DFT results

ZrSiC2 in P3m1, (11-20) slab, thickness t = 6.6 Å by r2SCAN+SOC (remark: doubtful: it includes the strain energy of another functional's geometry) => E_surf 1.39 J m⁻²
rhombohedral Al4C3, Al-site Mg (site 2 of 2), 1-in-16 replacement by r²SCAN => length of lattice vector a 3.340 Å, length of lattice vector c 25.17 Å, mean dopant–neighbour distance over the 4 closest atoms 2.224 Å, volume change per atom 1.329 %
CuPt-ordered Ga2AsSb in R3m, (11-20) slab, thickness t = 8.3 Å by GGA-PBE => electron affinity (EA) 3.73 eV
L12 Pt3Zn in Pm-3m by LDA (VWN) => theoretical E_gap 0.00 eV
Mg2HgZnO4 in Amm2, neutral Zn-on-Hg antisite, 32-atom cell, from the pure elements by WC (remark: doubtful: it includes the strain energy of another functional's geometry) => E_f -2.22 eV
Zr2TaC3 in P-3m1 by r²SCAN => density of states within about 0.4 eV of the Fermi energy 0.230 states/eV per atom
Ga5As4Sb in Cm, neutral F interstitial, 30-atom cell, from the pure elements by GGA-PBEsol => E_f -2.09 eV
WGeSi in I4mm, (1 1 0) slab, thickness t = 4.6 Å by GGA-PBEsol => E_surf 2.16 J m⁻²